Simulation summary

1. cubic potassium hexabromostannate, using the K2SeBr6 cell parameters: DFT-PBE electron effective mass m* 0.31 m_0
2. monoclinic KNaH4N2 (Pm, no. 6), at a pressure of 1.5 GPa: PW91 electron effective mass m* 0.42 m_0
3. rhombohedral silver tantalate (R-3c, no. 167), [0001] axis strained by +1.5%, remaining dimensions unchanged: revTPSS electron effective mass m* 0.45 m_0
4. monoclinic silicon dioxide (Cc, no. 9), [010] axis strained by -3.6%, remaining dimensions unchanged: DFT-r2SCAN electron effective mass m* 0.54 m_0; vs experimental value: SiO2 (amorphous): electron mass = 0.5 m_e (film, tunnelling effective mass, thermally grown thin oxide, Fowler-Nordheim tunnelling)